DFT results

crystal & symmetry & case & functional & remark & electron affinity [eV] & measured \\
\hline
(11-20) LiAgC2 surface & P-6m2 & 7.5 Å thick film & HLE16 & - & 5.6 & - \\
(11-20) CuInS2 surface & R3m & 9.7 Å thick film & TASK & - & 3.8 & CuInS2 (chalcopyrite, I-42d): electron affinity = 4.04 eV \\
AlGeTe3 & - & sheet & HSE06 & - & 3.8 & - \\
(010) LaY3S6 surface & P21/m & 7.9 Å thick film & r²SCAN & - & 3.4 & - \\
CaOCl & - & neutral vacancy on the O sublattice in a sheet, periodic cell with 24 atoms & PBEsol & - & 4.3 & - \\
GaAl4N5 & I-4 & (100) surface, 3.5 Å film & r²SCAN & - & 4.8 & - \\
Hf3S4Se2 & P31m & sheet, 1 monolayer & HSE06+D3 & - & 4.8 & - \\
(001) clinopyroxene CoGeO3 surface & - & 9.9 Å thick film & PBEsol & - & 5.3 & - \\
(001) Rb2SrSnTe4 surface & I-42m & 15.9 Å thick film & r²SCAN & - & 4.1 & - \\
WMo4S4Se6 & Cm & sheet, 2L & N12 & doubtful & 4.1 & - \\
LuOBr & - & sheet & PBEsol & - & 3.4 & - \\
Tl5InS4 & C2/m & sheet, 2 layers & HSE06 & - & 3.7 & - \\
RbHS & Cmcm & (100) surface, 12.2 Å film & HSE06 & - & 1.1 & - \\
(010) Cd3Hg2S4Te surface & Imm2 & 8.5 Å thick film & r²SCAN & - & 4.4 & - \\
NiO2 & P63mc & sheet, 1 monolayer & r2SCAN+rVV10 & - & 6.9 & - \\
(110) Cu2HfS3 surface & C2/m & 3.6 Å thick film & HSE06 & - & 4.0 & - \\
(100) Si3Ge2Sn surface & I-4m2 & 4.0 Å film with H-terminated surfaces & HSE06 & - & 3.0 & - \\
Y2LuScO6 & P-6m2 & (11-20) surface, 3.6 Å film & HSE06 & - & 1.7 & - \\
HfTe5 & - & sheet & HSE06 & doubtful & 4.3 & - \\
SrMgGe & Pnma & (001) surface, 4.2 Å film & r2SCAN+D3(BJ) & - & 1.9 & - \\
WMoS3Se & P2/m & sheet, 1 monolayer & rev-vdW-DF2 & doubtful & 4.0 & - \\
HfZrSSe3 & Cm & sheet, 2 layers & LDA & - & 5.4 & - \\
(001) NiWO4 surface & P21/c & 5.0 Å thick film & HSEsol & - & 4.3 & - \\
TaGaOCl4 & C2 & sheet, 2L & TM & - & 5.0 & - \\
(100) Al6P5Sb surface & C2 & 11.8 Å thick film & r²SCAN & - & 4.3 & - \\
(100) Hg2ZnSTe2 surface & I-4m2 & 6.5 Å thick film & mBEEF & - & 4.4 & - \\
Mg2SiO4 & Fddd & (010) surface, 7.0 Å film & HSE06 & - & 3.2 & - \\
(11-20) YScCS surface & R3m & 8.9 Å thick film & r2SCAN+D3(BJ)-ATM & - & 3.1 & - \\
(11-20) RbCaCl3 surface & R3c & 7.5 Å thick film & BEEF-vdW & - & 2.6 & - \\
(11-20) NaLi2LaP2 surface & P-3m1 & 10.7 Å thick film & HSE06 & - & 2.6 & - \\
(110) YTaIr2Sb2 surface & Pmn21 & 12.0 Å thick film & PBEsol & - & 3.7 & - \\
SnBiSbTe4 & - & sheet & rVV10 & - & 4.5 & - \\